DFT results

[HSE06-D3//r2SCAN+rVV10] benzaldehyde adsorbed on dried amorphous SiO2, with strained, exposed Si and 1.4 free OH per nm², coverage 0.69 per nm², reacted: its O on 1 Si, 1 of its C on 1 O, inserted into a surface bond, and in the surface 1 Si-O bond opened (remark: the same calculation in r2SCAN+rVV10 missed its lab check; one small patch, and a learned potential made the glass; the surface is metastable, as it has a lower form; other products may be lower): ΔE_ads, reactive, from the gas phase (exothermic < 0) = -2.18 eV